Calculated properties

formula	case	functional	remark	core-level W 4f7/2 binding energy (from the Fermi level, calibrated to one measured line) [eV]	core-level W 4f7/2 binding-energy shift (relative to the substrate's own line) [eV]
clean W(110)	surface W atom (bonded to 10 W, and to Zn of the adsorbate; level with the adsorbate-free surface's top heavy atom; one of 4 alike) beside the adsorbed product of the step ZnEt* → Zn* + Et* (earlier: ZnEt2 dissociates at its bond to Et), coverage 0.88 per nm²	PBEsol ΔSCF on r2SCAN+rVV10 geometries	its lab check passed, but had no case like this; the product may have lower forms	31.04	-0.36